Q: What does derived from AMSET without the carriers' screening of phonons (r2SCAN's bands fitted to HSE06's, with spin-orbit coupling), and from the phonons' Boltzmann equation (r2SCAN+rVV10) give for GaBe2CuTe4 in I-42m?
A: The dimensionless figure of merit at room temperature, optimised over hole concentration, using the computed phonon thermal conductivity is 0.0163.

Q: What does derived from AMSET without the carriers' screening of phonons (r2SCAN's bands fitted to HSE06's, with spin-orbit coupling), and from the phonons' Boltzmann equation (r2SCAN+rVV10) give for GaZn2CuTe4 in I-42m?
A: The dimensionless figure of merit at room temperature, optimised over hole concentration, using the computed phonon thermal conductivity is 0.026.